First-principles data

r²SCAN+rVV10 predicts that Ni substituting for Co (12-fold site) in Ti4Co7Ge3Si3 (space group R3m) (1 in 14) has an energy of substitution of 0.0 eV.